First-principles data

the reaction Ru(Cp)* + O* → Ru(cyclo[CCHCHCHCH])* + OH* on Ru(10-11) was studied in rev-vdW-DF2 (remark: this method puts whole depositions too far uphill), where its reaction energy for separately adsorbed reactants and products equals 0.44 eV.

Al(CH3)* + H* → Al* + CH4* on the Mo(321) surface was studied in RPBE//rev-vdW-DF2 (remark: this method puts whole depositions too far uphill), where its reaction energy for separately adsorbed reactants and products equals 0.34 eV.

the reaction CH3C(CH2)OH* → CH3C(CH)OH* + H* on Cu(111) was studied in rev-vdW-DF2 (remark: not checked against measurements), where its reaction energy for separately adsorbed reactants and products equals 0.48 eV.

Within RPBE//rev-vdW-DF2, the loss of one H atom from adsorbed CNH to the Ni(111) surface, leaving CN* and H* (remark: not checked against measurements) is found to have a reaction energy for separately adsorbed reactants and products of 0.26 eV.

The reaction O-TiCl3* + H2O → O-TiCl2(OH)* + HCl (co-reactant's ligand exchange; following O-H* + TiCl4 → O-TiCl3* + HCl; the grafted Ti is bonded to one O and one OH of the surface) on OH-terminated anatase TiO2(001) with 4.7 terminal OH groups per nm² (surface cell area 1.28 nm²) was studied in r2SCAN+rVV10 (remark: not checked against measurements; other bonds change too), where its reaction energy ΔE, separated reactants → separated products equals -0.19 eV.

the reaction chain-C6* → CCCCC* + C* on Al/Rh-terminated RhAl(110) (chain-C6: a chain of bare carbon atoms) was studied in optB88-vdW//rev-vdW-DF2 (remark: not checked against measurements), where its reaction energy for separately adsorbed reactants and products equals 1.29 eV.

c-[C(CHC)CCCHCH]* → CCHCHC(C)CHC* on Rh(211) was studied in rev-vdW-DF2 (remark: not checked against measurements), where its reaction energy for separately adsorbed reactants and products equals -0.38 eV.

The reaction H* + H* → H2(g) (recombinative desorption) at neighbouring atoms of two dimers in one row (Si-H and Si-H) on H-covered Si(001)-2×1, strained by −3.0% in its plane (2.22 nm² cell) was studied in HSE06-D3(BJ)//r2SCAN+rVV10 (remark: not checked against measurements), where its ΔE_rxn (separated products) equals 2.37 eV, its reaction energy ΔE before by-product desorption, products adsorbed equals 2.30 eV and its product desorption energy equals 0.08 eV.